SrLaMgTaO<sub>6</sub> in F-43m by r²SCAN shifted to the HSE06 gap => refractive index n (λ → ∞) 2.02, ε<sub>inf</sub> 4.08, n at 589 nm 2.06, V-number 37, direct optical absorption onset E<sub>onset</sub> at 1 μm⁻¹ 5.38 eV, calculated E<sub>onset</sub> − E<sub>g</sub> 0.16 eV
Rb<sub>2</sub>Pt(OH)<sub>6</sub> in R-3 by r²SCAN => cell volume per atom 11.0 A^3/atom
NaBS4O14 in P21/c by r²SCAN => shortest S–O bond length 1.41 angstrom, shortest B–O bond length 1.46 angstrom, shortest Na–O bond length 2.34 angstrom
Cs<sub>4</sub>V<sub>2</sub>O<sub>3</sub>(SO<sub>4</sub>)<sub>4</sub> in P-1 by r²SCAN => cell volume per atom 17.7 A^3/atom